## Ba2Sc2O5 (space group Pbam, no. 55)
HSE results
computed band gap: 4.2 eV

## NbSiO4 (space group I41/amd)
HSE results
computed band gap: 2.2 eV

## Y3CoO6 (space group Cmc21)
HSE results
computed band gap: 3.3 eV

## GaAl2P3 (space group Cc)
GW (G0W0 from HSE06) results
computed band gap: 2.7 eV

## Rb4H4Te2O10·10H2O (space group P-1, no. 2)
r2SCAN+rVV10 results
computed band gap: 4.1 eV

## ordered Mg0.5Hg0.5Te (space group I-42d, no. 122)
HSE results
computed band gap: 1.6 eV

## SrCd(CO3)2 (space group R-3, no. 148)
HSE results
computed band gap: 5.5 eV

## Ga2GeO5 (space group Pnnm)
GW (G0W0 from r2SCAN) results
computed band gap: 5.4 eV

## Ba2CdAs2 (space group Cmc21, no. 36)
G0W0 with spin-orbit coupling results
computed band gap: 1.1 eV

## BaSrAuN (space group Cmcm, no. 63)
HSE results
computed band gap: 0.1 eV

## Rb2HgSnTe4 (space group I-42m)
DD-RSH-CAM with spin-orbit coupling results
computed band gap: 1.4 eV

## Mg4TeSe3 (space group R-3m)
r2SCAN+rVV10 results
computed band gap: 1.0 eV

## ordered K1.5Na0.5FeO4 (space group P-3m1, no. 164)
r²SCAN results
computed band gap: 1.8 eV

## Y2Mo2O7 (space group I41/a, no. 88)
r2SCAN+U results
computed band gap: 0.9 eV

## LiTlHPO3 (space group C2, no. 5)
HSE06+D3 results
computed band gap: 5.1 eV

## ordered GeTe0.5Se0.5 (space group R-3m, no. 166)
G0W0 with spin-orbit coupling results
computed band gap: 0.4 eV

## Li(NH3)BH4 (space group Pnma, no. 62)
HSE results
computed band gap: 7.4 eV

## ordered Mg0.125Zn0.875Se (space group F-43m, no. 216)
HSE results
computed band gap: 2.4 eV

## RbScTe2 (space group R-3m, no. 166)
DD-RSH-CAM with spin-orbit coupling results
computed band gap: 1.7 eV

## KInTe2 (space group I4/mcm, no. 140)
HSE results
computed band gap: 1.7 eV

## Mn2Ni (space group Pnma)
r²SCAN results
computed band gap: 0.0 eV

## Na2Sr(SO4)2 (space group R-3m, no. 166)
HSE results
computed band gap: 7.4 eV

## Cs2CdSnTe4 (space group I-42m, no. 121)
HSE results
computed band gap: 1.6 eV

## Ca3RuO6 (space group R-3)
r²SCAN results
computed band gap: 0.0 eV

## NaSbI4 (space group C2/m)
HSE results
computed band gap: 2.0 eV

## Zn2SiSe4 (space group I-42m, no. 121)
HSE results
computed band gap: 3.1 eV

## SrAgF4 (space group I4/mcm)
r²SCAN results
computed band gap: 1.1 eV

## Li4BeF6 (space group Cc)
HSE results
computed band gap: 10.3 eV

## ordered Sn0.5Ge0.5Se (space group Pmc21, no. 26)
rev-vdW-DF2 results
computed band gap: 0.6 eV

## ordered Mg0.5Hg0.5F2 (space group C2/c, no. 15)
HSE results
computed band gap: 4.3 eV

## C2S7Cl6 (space group P-1, no. 2)
DD-r2SCANH results
computed band gap: 5.2 eV

## trigonal Fe3B7O13I boracite
r2SCAN+U results
computed band gap: 3.4 eV